Simulation summary

ThGe₂, (001) surface slab, about 10 Å thick by DFT (LDA) → near-Fermi-level density of states (DOS, window half-width ≈ 0.2 eV) 0.576 states/eV per atom
zinc-blende AlP by PBEsol+D3 → average volume per atom 20.5 Å³/atom
In₅GaAl₂P₈ (space group Fmm2) by SevenNet-l3i5 (machine-learned potential) → formation enthalpy -0.36 eV atom⁻¹
HfTiSi4 (space group Amm2), (010) surface, 3.6 Å film by DFT-PBE → surface energy γ 1.95 J/m^2
ilmenite-type ZnGeO₃ (space group R3̄) by DFT-PBE → calculated width of the largest electronic gap close to EF 2.166 eV, calculated gap between the highest occupied and lowest unoccupied levels 2.166 eV
marcasite-type RuSb2 (space group Pnnm), neutral Sb vacancy, 24-atom cell, Sb-rich by PET-OMAD-S (machine-learned potential) → defect formation energy 3.23 eV
CoFe (space group R3̄m), (101̄0) face, 5.0 Å film by DFT-PBEsol → nearest-neighbor distance averaged over all atoms 2.389 Å, vertical distance between the film's topmost and bottommost nuclei 4.191 Å, shortest nearest-neighbor distance 2.360 Å
B1 ScP, (001) face, 13.3 Å film by DFT-PBE → surface energy γ 0.75 J/m^2